Computed values

Crystal, Symmetry, Functional, Remark, Result
Sr4SbCl5, Immm, GGA-PBEsol, doubtful, static dielectric constant 9.3
TaGeSi, P4/mmm, GGA-PBEsol, -, "resistivity times mean free path, ρλ (along c) 17.23 10⁻¹⁶ Ω m²"